Simulation summary

barium silver bismuth sulfide (Ba2Ag5BiS6) (C2/m) by PET-MAD-S 1.6+D3(BJ) (machine-learned potential) -> bulk modulus K 56 GPa
LaH2Br (R-3m), at 3 gigapascals by HSE06+D3 -> average volume per atom 17.2 Å³/atom
Al3BN4 (P-43m), at 6 GPa by r2SCAN+D4 (remark: without LO-TO splitting) -> top zone-centre optical mode 811 cm⁻¹
SrNb2Au2 intermetallic (I4/mmm) by DFT-LDA -> electronic density of states near the Fermi level (within about 0.2 eV) 1.038 states/eV per atom